We ran DFT (r2SCAN) on kahlenbergite (KAl$_{11}$O$_{17}$) and found that its V/N is 10.6 Å³/atom.
We ran r2SCAN+rVV10 on a triclinic ordered Ga$_{0.5}$Al$_{1.5}$Te$_3$($\bar{3}$ 3 1) slab (P1) and found that its surface energy is 0.49 J m-2.
We ran r2SCAN+D4 on an α-VTeO$_4$(0 1 0) slab and found that its surface energy is 0.56 J m-2.
We ran DFT (r2SCAN) on rhombohedral Li$_5$V$_4$B$_{10}$F$_2$ (R$\bar{3}$m) and found that its V/N is 9.3 Å³/atom.